Simulation summary

* ZrHf2N (Cmmm, orthorhombic): HSE (remark: without LO-TO splitting) highest-frequency Γ mode without LO–TO splitting 633 cm⁻¹